Simulation summary

| Formula | System | Theory | Remark | ¹¹⁵In quadrupolar coupling constant C_Q [MHz] |
|---|---|---|---|---|
| amorphous InGaZnO4 of low density (4.75 g/cm³) | In atom (bonded to 5 O; 3.19 Å from the defect) at interstitial H (charge +1; as a hydroxyl; nearest metals Ga at 2.4 Å, Zn at 2.6 Å, Ga at 3.2 Å, In at 3.2 Å and Ga at 3.4 Å) | HSE06 on r2SCAN geometries | such values missed their lab check, which had only other elements; a learned potential made the glass; includes a lasting rearrangement of the glass | 326 |